Computed values

r2SCAN+rVV10 run on hexafluoroacetylacetone (enol form) adsorbed on clean Pt(111), coverage 0.94 per nm², intact finished: shortest bond from adsorbate C to surface Pt = 2.11 Å, shortest bond from adsorbate O to surface Pt = 2.09 Å, largest change in C-O bond length on adsorption = 0.131 Å, largest change in C-C bond length on adsorption = 0.065 Å, largest change in O-H bond length on adsorption = -0.011 Å